Simulation summary

Q: What does HSE06@PBE give for Sr2SnZrO6 (Amm2)?
A: The calculated minimum vertical band gap is 4.401 eV.